{"compound": "4H-silicon carbide", "space_group": "#186", "system": "defect pair of an Al atom occupying a Si lattice site and a C-on-Si antisite, 4H polytype, charge 0, spin 1/2, on the quasi-cubic site of Si and the quasi-cubic site of Si, about C1 symmetry, nucleus: C with 4 Si at 1.88 to 1.90 Å, 2.99 Å from the atom with the most spin", "method": "DFT-HSE06", "principal ¹³C hyperfine value (smallest in size) [MHz]": 0.31, "principal ¹³C hyperfine value (middle in size) [MHz]": 0.39, "principal ¹³C hyperfine value (largest in size) [MHz]": 27.8, "core-polarization part of the isotropic ¹³C hyperfine coupling [MHz]": -10.4}